DFT results

[vdW-DF3-opt1] LiAu3La4 [P4/mmm, No. 123]: mean atomic volume = 26.5 A^3/atom
[SevenNet-0 (machine-learned potential)] Ga2InAg3Te6 [C2, No. 5]: polycrystalline transverse sound velocity = 1.377 km s⁻¹, elastic Debye temperature θD = 144.3 K
[LAK] AgSr2O2I [R-3m, No. 166]: computed direct gap Eg,dir = 3.326 eV
[WC] AlPd2Mg2 [C2/m, No. 12]: mean density of states in a window of roughly ±0.4 eV centred on EF = 0.356 states/eV per atom
[LDA] chalcopyrite GaCuTe2: E_form = -0.21 eV per atom [expt.: formation enthalpy -0.4358 eV/atom]
[r2SCAN] WTaTi2N2 [P4mm, No. 99]: lattice parameter along the a axis = 3.055 Å, length of lattice vector c = 7.887 Å, ρ_calc = 11.02 g/cm^3, mean nearest-neighbour distance = 2.168 Å
[MACE-MPA-0 (machine-learned potential)] PdAgP [F-43m, No. 216]: bulk modulus B = 97 GPa
[HSE06] Al4ZnSb4S [R3m, No. 160], shear strain of +3.38% between the [0001] and [1-100] directions: mean nearest-neighbour distance = 2.556 Å, minimum first-shell distance around Zn = 2.563 Å, maximum distance from Zn to its first-shell neighbors = 2.650 Å
[r2SCAN] CdZn3O4 [Amm2]: directionally averaged hole effective mass (harmonic mean) = 0.412 m0
[r²SCAN+D3(BJ)] LaHBrI [R3m, No. 160], under 1 GPa (remark: without LO-TO splitting): highest Γ-point phonon frequency = 971 cm-1
[HISS] LaSH [P-6m2, No. 187]: computed direct gap Eg,dir = 3.881 eV
[LDA] Nb3Ta2HfC6 [P4/mmm, No. 123] (remark: doubtful: it includes the strain energy of another functional's geometry): E_form = -0.70 eV per atom
[PBEsol] β-TeO3, +1.6% biaxial strain parallel to (10-10): min. optical phonon freq. at Γ (imag. as negative) = 187.6 cm-1
[PET-OMat-S (machine-learned potential)] ZrCa6S8 [Fm-3m, No. 225]: E_form = -2.05 eV per atom
[MACE-MPA-0 (machine-learned potential)] Zr2CO [R-3m, No. 166]: VRH shear modulus G = 101.3 GPa, modulus of elasticity (Hill average) = 264.0 GPa, elastic tensor component C11 = 357.3 GPa, elastic tensor component C12 = 163.4 GPa, elastic tensor component C13 = 147.0 GPa, elastic tensor component C33 = 384.9 GPa
[PBEsol+DMFT] PdS2Cl6 [P-1, No. 2], under 1 GPa: largest persistent d-electron local moment in the paramagnet = 0.017 μB, largest instantaneous d-shell magnetic moment = 0.810 μB
[HSE06] AlAuV [P6_3/mmc, No. 194] (remark: not the ground state; without LO-TO splitting): highest Γ-point phonon frequency = 310 cm-1
[r2SCAN] PbYO2Cl [I4mm, No. 107]: mean atomic volume = 19.5 A^3/atom
[r2SCAN] ZnRb2Cl2Br2 [I4/mmm, No. 139] (remark: without LO-TO splitting): highest Γ-point phonon frequency = 195 cm-1
[HSE06] ScCu4In [F-43m], +2.4% uniaxial strain along [001], other dimensions held: min. optical phonon freq. at Γ (imag. as negative) = 96.94 cm-1
[HISS] InPd2F8 [C2/m, No. 12], -0.5% axial strain in the [010] direction: computed band gap = 0.00 eV
[r2SCAN] BaRh2GeAs [I4mm], +1.5% biaxial strain in the (001) plane: min. optical phonon freq. at Γ (imag. as negative) = 77.50 cm-1
[HSE06] Sc2InAl3N6 [P-3m1]: computed direct gap Eg,dir = 3.245 eV, VRH shear modulus G = 157.6 GPa, modulus of elasticity (Hill average) = 387.3 GPa, elastic tensor component C11 = 477.7 GPa, elastic tensor component C12 = 138.4 GPa, elastic tensor component C13 = 93.20 GPa
[GW (G₀W₀@r²SCAN)] CsHS [P2_1/m, No. 11]: computed direct gap Eg,dir = 5.622 eV
[r2SCAN] IrLa2CaBa [P4/mmm, No. 123]: lattice parameter along the a axis = 5.671 Å, length of lattice vector c = 5.999 Å, ρ_calc = 5.572 g/cm^3, mean nearest-neighbour distance = 3.103 Å
[PBEsol] 4H-Cu [P63/mmc]: mean density of states in a window of roughly ±0.2 eV centred on EF = 0.309 states/eV per atom, average band velocity magnitude at EF = 10.31 10⁵ m/s
[LDA] ordered Cs0.5Rb0.5Li2As0.5P0.5 [Pmm2, No. 25]: min. optical phonon freq. at Γ (imag. as negative) = 43.98 cm-1
[PBEsol] RuW2Ta3 [P4/mmm, No. 123]: bulk modulus B = 269 GPa
[HISS] PtNb2Ta2 [Cm, No. 8], +1.2% axial strain in the [010] direction: computed band gap = 0.00 eV
[HSE06] RuNb3CN3 [Pm, No. 6]: mean atomic volume = 10.6 A^3/atom
[r2SCAN] InHg2AgSe4 [Cm, No. 8]: ρ_calc = 6.777 g/cm^3, mean nearest-neighbour distance = 2.609 Å, lattice parameter along the a axis = 15.89 Å, unit cell dimension b = 4.325 Å, length of lattice vector c = 7.508 Å, conventional unit-cell parameter β = 116.8 degrees
[r2SCAN] CO2 [C2, No. 5], -1% biaxial strain parallel to (001): energy difference ΔE with respect to the unstrained lattice = 1.763 meV/atom, average of the two in-plane principal stresses (tension taken as positive) = -3.123 GPa